DFT results

Q: What does r2SCAN give for ZrO2 (zirconium(IV) oxide) [#14] (baddeleyite lattice, a < b < c, β = 99°, stretched along [001], other σij = 0) (remark: past the peak, where the crystal may have given way)?
A: The separation of the zirconium–oxygen neighbours most extended by the load at 8.4% applied tensile strain is 2.558 angstrom.